Calculated properties

Formula & Symmetry & Case & Method & Softest optical mode frequency at q = 0 (negative if unstable) [1/cm] \\
\hline
SnTiO3 & No. 11 & (010)-plane biaxial strain: -1.2% & r2SCAN+rVV10 & 48.09 \\